First-principles data

compound	space group	case	theory	remark	strain normal to the (001) plane [%]
Be2 Cd3 S1 Se4	No. 119	-3% (001) biaxial strain	hybrid DFT (HSE06)	-	3.103
Gd1 Sc1 Si1	No. 139	+3% (001) biaxial strain	DFT (PBEsol)	-	-1.389
Ba2Ga3Al4Ge	P-4m2	+1.5% biaxial strain in the (001) plane	DFT (r2SCAN)	-	-0.948
Fe1 Ga1 O4	No. 109	-1.6% (001) biaxial strain	DFT (r2SCAN)	-	1.081
Al3 Co1 Mn2	No. 123	+3% (001) biaxial strain	DFT (PBEsol)	-	-6.384
Al3 Fe1 Mn2	No. 123	-2% (001) biaxial strain	DFT (PBEsol)	-	2.786
Ba1 Sb2 Zn1	No. 129	+1.6% (001) biaxial strain	DFT (r2SCAN)	-	-1.393
Nb2Se	P4/nmm	-1% biaxial strain in the (001) plane	r²SCAN+D3(BJ)	-	0.745
CrFe2Ni5	I4/mmm	-1% biaxial strain in the (001) plane	DFT (PBEsol)	doubtful	1.000
Mn1 Sn1 Te4 Tl2	No. 121	-2% (001) biaxial strain	DFT (r2SCAN)	-	1.088
defect chalcopyrite CdAl2Se4	I-4	-0.8% biaxial strain in the (001) plane	DFT (r2SCAN)	-	0.938
Ag3 Bi1 Se4	No. 121	-1.2% (001) biaxial strain	DFT (r2SCAN)	-	1.970
Al1 Cd4 Hf5	No. 123	+1.5% (001) biaxial strain	DFT (r2SCAN)	-	-2.051
tetragonal cesium superoxide	-	+2.4% (001) biaxial strain	DFT (r2SCAN)	-	-0.320
Ga1 Na1 Te2	No. 115	-0.5% (001) biaxial strain	hybrid DFT (HSE06)	-	0.385
NbO2 (niobium dioxide)	No. 141	+1.5% (001) biaxial strain	DFT (r2SCAN)	-	-0.496